| Crystal | Symmetry | System | lab value | Method | Result |
|---|---|---|---|---|---|
| AgW3(010) | Cmmm, no. 65 | 8.8 Å film | - | PBEsol | surface formation energy 2.67 J/m^2 |
| C2NbTi | P4/mmm, no. 123 | - | - | LDA | computed band-gap energy 0.00 eV |
| 4H-ZnS | P63mc | (11-20) surface, 5.8 Å film | - | PBE | average distance from each atom to its closest neighbor 2.294 Å; separation of the film's two opposite outermost atomic planes 4.111 Å; smallest interatomic separation 2.263 Å |
| indium (In) | P6_3/mmc, no. 194 | (10-10) surface plane, 5.7 Å film | In (I4/mmm): mean surface energy 0.63 J/m² (generally measured just below the melting point) | PBEsol | surface formation energy 0.43 J/m^2 |